Simulation summary

With PET-MAD (a learned potential, grain ang: 12.5, relaxed ang: 9), we obtain for a Σ5 twist (100) grain boundary in Cu with its roomy atom taken out and its tight atom taken out an E_seg per defect of -0.358 eV, a grain boundary energy of 1.66 J/m^2 and a GB expansion eGB of 0.761 Å.
Calculations on a Σ3(112) grain boundary in Mo with C for its roomy atom and O for its tight atom with PET-MAD (a learned potential) yield an E_seg per defect of -1.75 eV, a grain boundary energy of -4.01 J/m^2 and a GB expansion eGB of 0.771 Å.
Calculations on a Σ13(510) grain boundary in Cu with S in hole 1 and C in hole 2 and its roomy atom taken out and its tight atom taken out with PET-MAD (a learned potential) yield an E_seg per defect of -0.641 eV and a GB expansion eGB of 1.25 Å.
Calculations on a Ru (10-11) GB with C and O co-segregated to interstice 3 and the compressed substitutional site respectively with PET-MAD (a learned potential) yield an E_seg per defect of -0.648 eV, a grain boundary energy of -1.18 J/m^2 and a GB expansion eGB of 1.27 Å.